First-principles data

the niobium nitride (10-10) [P-6m2]/neodymium gallate (001) [Pnma] interface was studied in r2SCAN+rVV10, where its d_min (film–substrate) equals 1.97 Å and its dipole potential step across the interface equals 1.43 eV.
Within r2SCAN+rVV10, the platinum silicide (011) [Pnma]/tin dioxide (101) [P42/mnm] interface is found to have a d_min (film–substrate) of 1.61 Å and a dipole potential step across the interface of -0.547 eV.